DFT results

compound  symmetry  functional  largest ωLO among the polar modes [cm^-1]
tetragonal Sr3GeO5  No. 108  r2SCAN meta-GGA  825
monoclinic zirconium tetrachloride  No. 13  r2SCAN and r2SCAN+rVV10  432